Calculated properties

Calculations on V_O defect in amorphous In-Zn oxide, In/Zn = 1/3 (E<sub>F</sub> at the CBM, referenced to ½O<sub>2</sub>) with HSE06 (relaxed in HSE06) (remark: a learned potential made the glass; not checked against measurements) yield a standard deviation over sites of the formation energy (charge +2) of 0.63 eV.
With HSE06, we obtain for an H-occupied O vacancy in amorphous Ga-Zn oxide with Ga:Zn = 1:2 (E<sub>F</sub> at the conduction band edge, referenced to half the total energies of O<sub>2</sub> and H<sub>2</sub>) (remark: a learned potential made the glass; not checked against measurements; some of its traps are shallow in r2SCAN, and may ionise in a larger cell) a standard deviation over sites of the formation energy (charge -1) of 0.45 eV.
With HSE06 (relaxed in HSE06), we obtain for the H_O defect, a single H in place of O, in a-InGaZnO<sub>4</sub> (E<sub>F</sub> at the conduction band edge, referenced to half the total energies of O<sub>2</sub> and H<sub>2</sub>) (remark: a learned potential made the glass; not checked against measurements; some of its traps are shallow in r2SCAN, and may ionise in a larger cell) a standard deviation over sites of the formation energy (charge -1) of 0.45 eV.
Calculations on hydrogen-occupied oxygen vacancy (one H) in a-In-Ga-Zn-O, metal atomic ratio In:Ga:Zn = 1:1:4 (E<sub>F</sub> at the conduction band edge, referenced to half the total energies of O<sub>2</sub> and H<sub>2</sub>) with HSE06 (remark: a learned potential made the glass; not checked against measurements) yield a standard deviation over sites of the formation energy (charge +1) of 0.34 eV.